Formula & Symmetry & System & Theory & Remark & Result \\
\hline
monoclinic zirconia & No. 14 & V$_\text{O}$-C$_\text{O}$, charge -1, spin 1/2, on the O site with 4 Zr at a mean 2.21 Å and the O site with 3 Zr at a mean 2.09 Å, about C1 symmetry, nucleus: Zr with 6 O at 2.10 to 2.30 Å and 1 C at 2.19 Å, 6.19 Å from the atom with the most spin & DFT-HSE06 & hardly checked against measurements for such a metal; much of the isotropic part may be the PAW potential's error; the isotropic part is numerically unsure by about 3 MHz; the orbital term is left out, and may be large; the isotropic part lacks core polarization & ⁹¹Zr hyperfine interaction tensor eigenvalue closest to zero -11.8 MHz; ⁹¹Zr hyperfine interaction tensor eigenvalue of second-largest magnitude -12.7 MHz; ⁹¹Zr principal hyperfine coupling constant of largest magnitude -16.4 MHz \\
gas-phase AlClI fragmenting into AlI and atomic chlorine & - & - & B2GP-PLYP-D3(BJ)//ωB97X-D3(BJ) & not checked against measurements & bond cleavage energy at 0 K 3.06 eV \\
the reaction Ni(Me-amd)* → Ni* + Me-amd* on Ni(111) & - & Me-amd: N,N'-dimethylacetamidinate & r2SCAN+rVV10//rev-vdW-DF2 & the same calculation in rev-vdW-DF2 missed its lab check & activation barrier relative to the adsorbed reactant 0.51 eV \\
a-Ga-Zn-O (cation ratio Ga:Zn = 1:5) & - & O atom (bonded to 4 Zn at 1.93 to 2.02 Å) (the higher in coupling of 2 such), pristine, quenched model 2 & r2SCAN with semicore states & such values missed their lab check; a learned potential made the glass & C_Q(¹⁷O) 1.78 MHz \\